First-principles data

2H-SnS2, temperature: 600, carriers: electrons, doping: 20 / DFT-r2SCAN / polar optical phonon (POP) fraction of intrinsic electron scattering at 600 K: 88 % / deformation potential constant E_1 for electrons: 2.3 eV / high-frequency dielectric constant used as input to AMSET: 6.7